Computed values

gas-phase ligand exchange Rh(MeCp)(chd) + AlCl3 → Rh(chd)Cl + Al(MeCp)Cl2, chd: 1,3-cyclohexadiene
functional: ωB97X-D3(BJ)
interatomic distance R(Rh-Cl) of the newly created bond in the first product: 2.25 Å
Mayer bond order of the first product's new rhodium–chlorine bond: 0.84
partial atomic charge (Hirshfeld) on Rh in product 1: 0.31 e
Al–C internuclear separation for the new bond in the second-listed product: 2.19 Å
Al-C Mayer BO (bond formed, product 2): 2.15
Hirshfeld atomic charge of Al in the second reaction product: 0.46 e